Computed values

Task: estimate the r²SCAN+rVV10 on rev-vdW-DF2 geometries result for an ordered monolayer of the amine C18H39N (R-NH2 → RNH2*, R = octadecyl) on bare (110)-oriented copper surface (remark: this kind of calculation missed its lab check).
Answer: packing density with the lowest energy per molecule (out of 3.72, 4.46 and 5.58) 4.46 molecules/nm²